Calculated properties

| Compound | Symmetry | Theory | Result |
|---|---|---|---|
| Ge4Ir5La2 | Fmmm, No. 69 | DFT (r2SCAN) | average Bader volume per La atom 21.1 Å^3; average Bader volume per Ir atom 21.3 Å^3; average Bader volume per Ge atom 14.8 Å^3 |
| GdRbSe2 | R-3m, No. 166 | r2SCAN+rVV10 | average Bader volume per Rb atom 28.2 Å^3; average Bader volume per Gd atom 17.7 Å^3; average Bader volume per Se atom 38.5 Å^3 |
| Co8N | Fm-3m, No. 225 | DFT (r2SCAN) | average Bader volume per Co atom 10.6 Å^3; average Bader volume per N atom 7.6 Å^3 |
| ScZn2Zr | Cmcm, No. 63 | DFT (r2SCAN) | average Bader volume per Sc atom 12.0 Å^3; average Bader volume per Zr atom 17.5 Å^3; average Bader volume per Zn atom 22.0 Å^3 |
| MnPd5Sc6 | Immm, No. 71 | DFT (r2SCAN) | average Bader volume per Sc atom 11.2 Å^3; average Bader volume per Mn atom 20.6 Å^3; average Bader volume per Pd atom 26.1 Å^3 |
| Dy2HoLi3Se6 | C2/m, No. 12 | DFT (r2SCAN) | average Bader volume per Li atom 4.1 Å^3; average Bader volume per Dy atom 16.1 Å^3; average Bader volume per Ho atom 15.7 Å^3; average Bader volume per Se atom 36.0 Å^3 |
| Pd2PtRhV2 | Pmc2_1, No. 26 | DFT (r2SCAN) | average Bader volume per V atom 9.8 Å^3; average Bader volume per Rh atom 15.6 Å^3; average Bader volume per Pd atom 16.2 Å^3; average Bader volume per Pt atom 18.3 Å^3 |
| Zr5Sb3As | P63/mcm | DFT (r2SCAN) | average Bader volume per Zr atom 16.2 Å^3; average Bader volume per Sb atom 29.6 Å^3; average Bader volume per As atom 21.9 Å^3 |
| GaPtTi2 | P4/mmm, No. 123 | DFT (r2SCAN) | average Bader volume per Ti atom 10.7 Å^3; average Bader volume per Pt atom 24.0 Å^3; average Bader volume per Ga atom 16.6 Å^3 |
| P2Ru2Sm | I4/mmm, No. 139 | DFT (r2SCAN) | average Bader volume per Sm atom 16.9 Å^3; average Bader volume per Ru atom 15.9 Å^3; average Bader volume per P atom 15.6 Å^3 |
| AsMg5Rh6 | Immm, No. 71 | DFT (r2SCAN) | average Bader volume per Mg atom 5.1 Å^3; average Bader volume per Rh atom 22.2 Å^3; average Bader volume per As atom 14.6 Å^3 |
| Am4O3Br4 | Pmm2 | r2SCAN+rVV10 | average Bader volume per Am atom 20.9 Å^3; average Bader volume per O atom 12.8 Å^3; average Bader volume per Br atom 30.9 Å^3 |
| Nb6O | C2/m, No. 12 | DFT (r2SCAN) | average Bader volume per Nb atom 17.7 Å^3; average Bader volume per O atom 8.9 Å^3 |
| Ba2MnSi2O7 | C2/c | r2SCAN+U | average Bader volume per Ba atom 25.1 Å^3; average Bader volume per Mn atom 12.0 Å^3; average Bader volume per Si atom 2.9 Å^3; average Bader volume per O atom 16.6 Å^3 |
| BO3Ti | C2/c, No. 15 | r2SCAN+U | average Bader volume per Ti atom 8.2 Å^3; average Bader volume per B atom 1.5 Å^3; average Bader volume per O atom 12.6 Å^3 |
| Al2Ir2NiTi2V | P-4m2, No. 115 | DFT (r2SCAN) | average Bader volume per Ti atom 9.2 Å^3; average Bader volume per V atom 11.9 Å^3; average Bader volume per Ni atom 14.3 Å^3; average Bader volume per Ir atom 27.4 Å^3; average Bader volume per Al atom 6.3 Å^3 |
| AgGa2Sn2 | P4/mbm, No. 127 | DFT (r2SCAN) | average Bader volume per Ag atom 21.6 Å^3; average Bader volume per Ga atom 18.3 Å^3; average Bader volume per Sn atom 25.4 Å^3 |
| C6H6ClCuNO3 | P-1 | r2SCAN+rVV10 | average Bader volume per N atom 12.2 Å^3; average Bader volume per H atom 4.6 Å^3; average Bader volume per Cu atom 10.2 Å^3; average Bader volume per C atom 9.5 Å^3; average Bader volume per O atom 15.7 Å^3; average Bader volume per Cl atom 26.6 Å^3 |
| I8K5V | Cmmm, No. 65 | r2SCAN+U+rVV10 | average Bader volume per K atom 22.9 Å^3; average Bader volume per V atom 12.0 Å^3; average Bader volume per I atom 55.7 Å^3 |
| CsRbZn2As2 | P-3m1 | r2SCAN+rVV10 | average Bader volume per Cs atom 37.0 Å^3; average Bader volume per Rb atom 28.5 Å^3; average Bader volume per Zn atom 19.6 Å^3; average Bader volume per As atom 34.5 Å^3 |
| CoRh3Ti4 | P4/mmm, No. 123 | DFT (r2SCAN) | average Bader volume per Ti atom 9.7 Å^3; average Bader volume per Co atom 16.4 Å^3; average Bader volume per Rh atom 20.0 Å^3 |
| Ba3Mn2TiO9 | P63/mmc | r2SCAN+U | average Bader volume per Ba atom 20.7 Å^3; average Bader volume per Mn atom 6.7 Å^3; average Bader volume per Ti atom 6.9 Å^3; average Bader volume per O atom 12.0 Å^3 |
| MnPdSc2 | P4/mmm, No. 123 | DFT (r2SCAN) | average Bader volume per Sc atom 11.8 Å^3; average Bader volume per Mn atom 23.8 Å^3; average Bader volume per Pd atom 26.4 Å^3 |
| CoO10P2V2 | P2_1/c, No. 14 | r2SCAN+U | average Bader volume per Co atom 9.2 Å^3; average Bader volume per V atom 7.2 Å^3; average Bader volume per P atom 2.8 Å^3; average Bader volume per O atom 14.1 Å^3 |